CH3CCHC on the (100) surface of iridium
functional: rev-vdW-DF2
closest C(ads)–Ir(surf) contact: 1.93 Å
r_max(C–C), adsorbate-internal bonds: 1.50 Å
intra-adsorbate C–H bond length: 1.10 Å

slab model of the orthorhombic Pbcn Hf0.5Zr0.5O2 (111) surface (free-standing, 5 cation layers), indices in the a, b, c = 4.9, 5.7, 5.2 Å setting, Hf/Zr alternating plane by plane, after adsorption of 1 HF per side per 48 Å² cell
functional: r2SCAN+rVV10
remark: not checked against measurements; it may have no barrier to the lower form; sensitive to the arrangement of H; only metastable
avg. cation Bader charge, cation layer no. 1 from higher-vacuum-level surface: 2.65 e
avg. cation Bader charge, cation layer no. 2 from higher-vacuum-level surface: 2.68 e
avg. cation Bader charge, cation layer no. 3 from higher-vacuum-level surface: 2.68 e
avg. cation Bader charge, cation layer no. 4 from higher-vacuum-level surface: 2.68 e
avg. cation Bader charge, cation layer no. 5 from higher-vacuum-level surface: 2.65 e

aqueous [Y(C2H4O7P2)(H2O)4]⁻, capped trigonal prismatic, singlet, ligand bound by 3 phosphoryl O, protonated at alcohol O; ligand, in any protonation state: 1-hydroxyethane-1,1-diphosphonate
functional: B3LYP-D4/C-PCM with no outer waters
O–H bond length of the H with the most positive partial charge: 0.971 Å
E_ZPE: 474.0 kJ/mol
CN of Y: 7

hydroxylated α-Al2O3(0001), with 15.3 bridging OH per nm², reaction O-H* + SnMe4 → O-SnMe3* + CH4 (first ligand exchange), simulation cell of area 1.37 nm²
functional: r2SCAN+rVV10
vacuum-aligned highest occupied eigenvalue of the slab in the final state without any gas-phase product: -5.52 eV
slab ε_LUMO referenced to the vacuum level (after the step, any evolved gas removed): -0.75 eV
post-step minus pre-step surface dipole moment per cell (outward positive, any released gas excluded): 0.03 e Å